Calculated properties

When ZrNbMoN3 (space group P21/m) (+2% uniaxial strain along [001], other dimensions held) is calculated with DFT (PBEsol), the density of states within about 0.4 eV of the Fermi energy is 0.233 states/eV per atom, the elastic strain energy is 6.927 meV atom⁻¹ and the σ$_{uniaxial}$ (tensile > 0) is 10.81 GPa. When trigonal Zn$_{2}$SSe (space group P3m1) (-2.4% biaxial strain in the (0001) plane) is calculated with Stillinger-Weber (force field), the elastic strain energy is 11.25 meV atom⁻¹ and the average of the two in-plane principal stresses (tension taken as positive) is -3.790 GPa. We ran DFT (PBEsol) on tetragonal gallium niobium oxide (GaNbO$_{4}$) (space group I$\bar{4}$m2) and found that its mass density is 5.159 g/cm3, its avg. NN distance r$_{NN}$ is 1.963 Å, its lattice constant a is 3.812 Å, its cell parameter along the c axis is 10.04 Å and its average distance from the Ga site to its 6 nearest neighbors is 2.005 Å. We ran WC on trigonal hafnium molybdenum nitride (HfMoN$_{2}$) (space group P$\bar{3}$m1) (P-3m1 order with 25% unlike pairs) and found that its density of states within about 0.4 eV of the Fermi energy is 0.393 states/eV per atom.